With r²SCAN+rVV10//rev-vdW-DF2, we obtain for the reaction Al(CH3)2* + Ti(CH3)Cl3* → Al(CH3)2Cl* + Ti(CH3)Cl2* on Al-terminated γ-TiAl(110) (remark: this method puts whole depositions too far uphill; the energy of spin polarization is rev-vdW-DF2's; the slab's lower magnetic state isn't used) a reaction energy (each species adsorbed separately) of 0.08 eV.

Calculations on the gas-phase ion-pair formation e⁻ + AlMe(NMe2)2 → AlMe(NMe2)⁺ + NMe2⁻ + e⁻ with ωB97M-V//ωB97X-D3(BJ) (remark: not checked against measurements) yield a thermochemical threshold energy at 0 K of 9.65 eV.

With GGA-PBEsol, we obtain for the polar o-phase of ZrO2 (space group Pca2_1) doped with Ta at 12.5% of cation sites and charge-balanced by vacancies on 3.12% of cation sites (relaxed lattice parameters and positions (zero stress), one Zr27Ta4O64 SQS, no configurational averaging) (remark: not checked against measurements) a lattice constant a of 5.242 Å, a lattice constant b of 5.024 Å and a lattice constant c of 5.055 Å.

With r²SCAN, we obtain for interstitial F next to interstitial H in wurtzite GaN [P63mc] (charge 0, Cs symmetry, local vibrational mode: the 4th highest of 8) (remark: may lie within the host's longitudinal optical band) an isotope shift of the harmonic wavenumber (¹⁵N in place of ¹⁴N at an N 1.01 Å from the defect's H) of -14.4 cm-1.

With r²SCAN on r²SCAN+rVV10 geometries, we obtain for an Y_Hf + V_O complex at the (010)-plane 180° domain wall in Pca2₁ orthorhombic HfO2 (defect complex of charge +1 at (0, 0, 0) and (0.25, -0.25, 0.25) in the paraelectric parent cell, 3-coordinated O site, one per 53 Å² of wall, tetragonal pattern unreversed, polar layers unshifted, oxygen staying within its cation tetrahedron as the wall advances) (remark: not checked against measurements; the wall slides freely from some places; uncorrected for its images' field, which can attract the wall) a highest overall climb for the wall to pass the defect (easier direction) of 0.712 eV and a highest overall climb for the wall to pass the defect (harder direction) of 0.821 eV.

Calculations on Sc3OsC4 [C2/m] (r2SCAN structure, axes b < c < a) with LAK + Boltzmann transport with a constant relaxation time (remark: the same calculation in r2SCAN missed its lab check on Hall coefficients for a constant mean free path; may not be converged; so anisotropic that a polycrystal's value can lie far from the mean) yield an ordinary weak-field Hall coefficient at 295 K (negative if electron-like) (averaged over directions) of 1.91 ×10⁻¹⁰ m³/C.

With rev-vdW-DF2, we obtain for S substituting for one Co atom 4.0 Å beneath the (0001) surface of ferromagnetic Co (remark: this method missed its lab check on pure metals) a substitution energy (S taken from gaseous H2S minus H2, Co returned to ferromagnetic solid Co) of 0.50 eV.

Calculations on a surface Ru atom (bonded to H, O and 9 Ru, and to As of the adsorbate; 1.0 Å below the adsorbate-free surface's top heavy atom; one of 2 alike) beside reacted AsH3 (split into As (on Ru) and 3 × H (on Ru)) on Ru(0001) surface with a 1/4 ML p(2×2) oxygen adlayer in hcp hollow sites (adsorbed at a surface density of 0.99 × 10¹⁴ per cm²) with r²SCAN+rVV10 (remark: other products may be lower) yield a bond length Ru-H of 1.81 Å, a bond length Ru-O of 2.06 Å, a shortest bond length Ru-Ru of 2.66 Å, a longest bond length Ru-Ru of 2.82 Å and a bond length Ru-As (to the adsorbate) of 2.46 Å.

With RPBE//r²SCAN+rVV10, we obtain for the reaction SiHCl3(g) → SiHCl2* + Cl* (dissociative adsorption; the two halves go to the two atoms of one dimer) at whichever two nearby dimer atoms give the lowest path (bare Si and bare Si) on biaxially strained (−1.5%) clean Si(001)-(2×1) (2.29 nm² surface cell) (remark: not checked against measurements) an adsorption energy before reaction (negative if bound) of 0.16 eV and a reaction energy (from the separated reactants to the product) of -1.47 eV.

With PBEsol ΔSCF on r²SCAN+rVV10 geometries, we obtain for a C atom (bonded to H, 2 C and Hf; one of 5 alike) of intact adsorbed HfCp(NMe2)3 on pristine W(110) (adsorbed at a surface density of 0.88 × 10¹⁴ per cm²) (remark: its lab check passed, but had no case like this; the hole is probably overscreened in this small cell; a charge-transfer final state, so the main line may lie higher) a core-level C 1s binding energy (from the Fermi level, calibrated to one measured line) of 285.20 eV.

With ωB97M(2)//PBE0-D3(BJ), we obtain for the gas-phase reaction GeMe4 + NH3 → GeMe3(NH2) + CH4 (remark: not checked against measurements; the barrier from the reactants' complex may be much higher) an activation enthalpy at 298 K (one step, from separated reactants) of 234.6 kJ/mol.

With RPBE, we obtain for Cu diffusion along the Σ5 (310)[001] symmetric tilt grain boundary in fcc Au (remark: the same calculation in r2SCAN missed its lab check) a migration barrier of the pair of substitutional Cu and a vacancy on Au sites (along [001]) of 0.36 eV, a migration barrier of the Cu interstitial or interstitialcy (along [001]) of 0.29 eV and a migration barrier of the Cu interstitial or interstitialcy (along [1-30]) of 0.53 eV.